Compound; Symmetry; Case; Theory; Closest separation of the Nb atom pair [angstrom]
Sc₉NbGe₆; P3̄1m; distant dopant pair; r2SCAN; 4.583